Within r²SCAN+rVV10, C3H5N7O7 (Pc) is found to have an electron density of states mass of 14 m_e, an effective density of conduction states at 300 K of 1.4e+21 per cm³, a distance to the next conduction band of 0.00 eV, a hole mass of 16 m_e, a hole density of states mass of 14 m_e and an effective density of valence states at 300 K of 1.2e+21 per cm³.
Y(ClO<sub>4</sub>)<sub>3</sub> (P6<sub>3</sub>/m, hexagonal) was studied in r²SCAN, where its electron density of states mass equals 3.8 m_e, its effective density of conduction states at 300 K equals 1.9e+20 per cm³, its distance to the next conduction band equals 0.02 eV, its hole mass equals 27 m_e, its hole density of states mass equals 32 m_e and its effective density of valence states at 300 K equals 4.5e+21 per cm³.